Calculated properties

## hexagonal InCuAl₂O₄ [P6̄m2, #187]
LAK results
remark: doubtful: it includes the strain energy of another functional's geometry
energy of formation: -2.39 eV/atom

## BeZnHg4S2Se4 [Cm]
GGA-PBEsol results
energy of formation: -0.38 eV/atom

## orthorhombic La₄RhCu₃ [Pmm2, #25]
r2SCAN meta-GGA results
energy of formation: -0.32 eV/atom

## orthorhombic W₃CAs [Cmcm, #63]
GGA-PBEsol results
energy of formation: 0.13 eV/atom